Calculated properties

amorphous InGaZnO4 cooled from the melt at 3 K/ps, Ga atom (bonded to 4 O; 2.71 Å from the defect) at an O vacancy holding one H (charge +1; as H on metal; the missing O was bonded to 3 Ga; nearest metals Ga at 1.6 Å, Ga at 2.1 Å, Ga at 2.7 Å, Ga at 2.8 Å and In at 3.3 Å) by r2SCAN meta-GGA (remark: not checked against measurements; a learned potential made the glass; includes a lasting rearrangement of the glass; without the cell's charged background, about 0.2 eV higher per unit of positive charge; with the core hole its sign may differ) → initial-state Ga 1s core-level binding energy shift relative to the Ga average in the defect-free film 0.15 eV, ΔE_B(Ga 1s, initial state) with respect to the same site in the defect-free cell 0.10 eV